{"compound": "anatase-based superlattice with TiO2 and GeO2 layers parallel to the (100) plane", "system": "repeating sequence of 2 then 2 cation planes, unstressed cell", "method": "r2SCAN+rVV10", "remark": "not checked against measurements", "energy relative to 0.5 anatase TiO2 + 0.5 rutile GeO2 [meV per formula unit]": 186.5}